DFT results

According to hybrid DFT (HSE06), YPt3P in #6 has a DOS near EF (about ±0.4 eV) of 0.379 states/eV per atom.

At the HISS level, the (100) surface of Nb8Co in I4/mmm (14.4 Å film) shows a magnetization M of 0.17 μ_B/atom.

According to DFT (PBEsol), RhNbO4 in #13 (remark: without LO-TO splitting) has a highest phonon wavenumber at q = 0 (without LO–TO splitting) of 752 cm⁻¹.

At the DFT (PBEsol) level, Sc2RuIn in P4/mmm shows a DOS near EF (about ±0.2 eV) of 0.363 states/eV per atom.

According to DFT (r2SCAN), Zr6NO2 in #58 has a calculated band-gap energy of 0.00 eV.

At the HSE06+D3(BJ) level, Fe substituting for Se (FeSe) in beta-gallium selenide in #194 (1 in 16) (remark: doubtful: it includes the strain energy of another functional's geometry) shows a substitution energy E_sub of 3.58 eV.

According to MN15, a neutral S-on-Te antisite defect (STe) (site 5 of 5) in Cd2Hg4STe5 in #156 (36-atom cell) has a calculated maximum gap around the Fermi energy of 1.046 eV and a calculated energy of the lowest unoccupied state relative to the highest occupied state of 1.046 eV.

According to DFT (r2SCAN), N substituting for C in LuB2C in Pbam (1 in 8) has a DOS near EF (about ±0.4 eV) of 0.180 states/eV per atom.